| Compound | Symmetry | Case | Functional | Remark | Result |
|---|---|---|---|---|---|
| decomposition of chemisorbed or physisorbed CoI2 to surface-bound CoI and I on Al/Co-terminated CoAl(110) | - | - | harmonic transition-state theory on optB88-vdW//rev-vdW-DF2 | the same calculation in rev-vdW-DF2 missed its lab check on barriers | log10(kf/s⁻¹) at 200 °C 8.9; log10(kf/s⁻¹) at 300 °C 9.5; log10(kf/s⁻¹) at 400 °C 10.0 |
| a-InGaZnO4 at a low density of 5.24 g/cm³ | - | O atom (bonded to 1 In, 1 Ga and 1 Zn; to 2 In and 1 Ga without the defect; 2.85 Å from the defect) at interstitial H (charge -1; as a hydroxyl; nearest metals Zn at 2.6 Å, In at 2.7 Å, In at 2.7 Å, Ga at 3.0 Å and Ga at 3.3 Å) | LAK on r²SCAN geometries | such values missed their lab check; a learned potential made the glass; metals trap two of the electrons, and in HSE06 such forms are almost never as stable as charge +1; includes a lasting rearrangement of the glass; the sign means little, as η is near 1 | C_Q (e²qQ/h) of ¹⁷O 3.77 MHz |
| Zr(NEtMe)4 adsorbed on Si(100)-(2×1), with one Cl on each dimer atom | - | associative (non-dissociative) adsorption at 0.42 nm⁻² | HSE06-D3//r²SCAN+rVV10 | not checked against measurements; the gap nearly closes, so it's sensitive to the cell and method | adsorption energy E_ads (negative = exothermic) -0.71 eV |
| polar Pca2₁ phase of ZrO2 with 3.12 cat.% Mg and compensating vacancies on 1.56% of O sites | - | coherent with the (001) plane of the polar phase at +2% biaxial strain, in its own most stable orientation, one SQS supercell (Zr31MgO63) | HSE06 on r²SCAN+rVV10 geometries | not checked against measurements | total energy difference with respect to the Pca2_1 ferroelectric film -14.0 meV per formula unit |
| reactant complex of the gas-phase oxygen transfer Ru(chd)(CO)2 + N2O → RuO(chd)(CO)2 + N2 | - | singlet; chd: 1,3-cyclohexadiene | ωB97X-D3(BJ) | - | length of the N–O bond that is cleaved in the reaction 1.18 Å; N–O Mayer BO (bond cleaved in the reaction) 1.85; r_Ru–O (bond formed during the reaction) 4.43 Å; Ru-O MBO (bond formed on reaction) 0.00 |
| reaction Al(EtCp)I* → Al(EtCp)* + I* on Al/Ni-terminated NiAl(110) | - | - | rev-vdW-DF2 | this method missed its lab check; no saddle was found on the path | barrier along the proposed path, relative to the adsorbed reactant 0.00 eV |
| sphalerite-type ZnO with Mg occupying 58.3% of the cation sublattice | - | fully relaxed, single Mg28Zn20O48 SQS | r²SCAN+rVV10 | - | mean atomic charge of Zn from Bader analysis 1.25 e; mean atomic charge of Mg from Bader analysis 1.73 e; mean atomic charge of O from Bader analysis -1.53 e |
| reaction As(NH2)3(g) + e⁻ → As(NH2)2⁺(g) + NH2⁻(g) + e⁻ | - | - | r²SCAN-D4//ωB97X-D3(BJ) | not checked against measurements | 0 K thermochemical limit for the reaction 8.65 eV |
| substitutional Sn on the S site in freestanding 2H-MoS2 monolayer | - | - | dielectric-dependent range-separated hybrid r²SCAN | such values missed their lab check | (0/-) CTL above the VBM 1.90 eV; (0/-) CTL below the CBM 0.85 eV; ε(0/-1) vs. vacuum -4.76 eV; (-/2-) CTL above the VBM 2.84 eV; (-/2-) CTL below the CBM -0.09 eV; ε(-1/-2) vs. vacuum -3.82 eV |
| gaseous tetrakis(tert-butoxo)tin (Sn(OtBu)4) | - | C atom (bonded to O and 3 C; one of 4 alike), isolated molecule | r²SCAN+rVV10 | - | r(C-O) 1.44 Å; carbon–carbon bond length 1.52 Å |
| β-ZrF4(-111) surface | - | reaction Zr* + 4 F* + TMEDA(g) → Zr vacancy + ZrF4(TMEDA)(g) (TMEDA = tetramethylethylenediamine) at a top Zr atom (originally bonded to 6 F), surface unit cell of 1.80 nm² | RPBE//r²SCAN+rVV10 | not checked against measurements | energy change of the overall reaction per etched atom -0.38 eV |
| Re | P63/mmc | W migration by the vacancy mechanism, on Re's site, paired with a vacancy of Re | RPBE on r²SCAN geometries | not checked against measurements | migration barrier in all three dimensions 1.61 eV; energy of the highest solute–vacancy exchange transition state above the lowest-energy solute–vacancy pair 1.01 eV; solute–vacancy binding energy (positive = attractive) 0.10 eV |
| bare Ru(0001) | - | reaction [C5H7O2]* + Ru(dmbd)(CO)3 → [C5H7O2]Ru(dmbd)(CO)2* + CO (Ru(dmbd)(CO)3 = tricarbonyl(2,3-dimethylbutadiene)ruthenium) at a full inhibitor layer of acetylacetone (enol) (bound by Hacac → C5H7O2* + ½ H2; 2.5 per nm²), less one molecule per cell,, 1.57 nm² cell | r²SCAN+rVV10 | not checked against measurements; a spectator ligand has slipped on or left its metal; other bonds change too | final-state energy with products adsorbed, relative to reactants at infinite separation -1.75 eV |
| metal-insulator-metal stack (amorphous ZrO2, TiN(001) electrodes, O excess of 5.2 atoms/nm²) | - | Zr atom (bonded to 7 O at 2.06 to 2.34 Å and 1 N at 2.64 Å; 2.5 Å into the amorphous ZrO2 from the electrode's outer plane) in a stack | DFT-r2SCAN | one small model of the interface | q_Bader(Zr) in the ground state 2.62 e; electron gain on the core-hole atom in bands within about 1 eV of the Fermi level 0.22 |
| amorphous HfO2 with 6.7 OH per nm² | - | reaction tBuCOOH → O2CtBu* + H* (by O-H scission; tBuCOOH = pivalic acid), 1.19 nm² cell | rev-vdW-DF2//r²SCAN+rVV10 | r2SCAN+rVV10 missed its lab check on barriers; a lower path may exist; an unconfirmed saddle; one patch of a glass that a learned potential made; other bonds change too | activation energy from the adsorbed state 0.15 eV; ΔETS (vs. separated reactants) -1.20 eV |
| LiPdAl2 | No. 225 | geometry optimized at the r²SCAN level | r²SCAN + spin-orbit coupling + Boltzmann transport with a constant relaxation time | the same calculation in r2SCAN missed its lab check on Hall coefficients for a constant mean free path | ordinary Hall effect (OHE) coefficient at 295 K (weak field, negative for electrons) 1.68 ×10⁻¹⁰ m³/C |